## polar orthorhombic (Pca21) Hf0.5Zr0.5O2 with Lu on 6.25% of the cation sites and compensating vacancies on 1.56% of the O sites, ε = 0% (biaxial), (111) film, Hf15Zr15Lu2O63 SQS supercell, uniform P reversal, oxygen moving across the cation planes via a Pbcm structure
GGA-PBEsol results
remark: not checked against measurements
polarization switching barrier: 154.6 meV per formula unit
energy of the switched state relative to the initial state, with the dopant sites unchanged: 2.9 meV per formula unit
c-axis spontaneous polarization, half the polarization change on switching: 66.3 μC cm⁻²